Formula & Space group & Method & Resistivity times mean free path along worst axis [×10⁻¹⁶ Ω m²] \\
\hline
ordered Ba$_{0.5}$Sr$_{0.5}$Zn$_{2}$ & Imm2 & r²SCAN & 33.0 \\